Calculated properties

According to MACE-MPA-0 (machine-learned potential), a neutral Si vacancy (site 1 of 4) in monoclinic SnGeSi4N8 (#6) (28-atom cell, μ_i = μ_i(pure element)) (remark: doubtful: the cell, or its vacuum, may be too small for this result) has an energy of formation of 8.82 eV.
According to r2SCAN meta-GGA, a neutral Ni vacancy (7-fold site) in hexagonal ZrNi3Ge2 (#194) (36-atom cell, μ_i = μ_i(pure element)) has an energy of formation of 0.81 eV.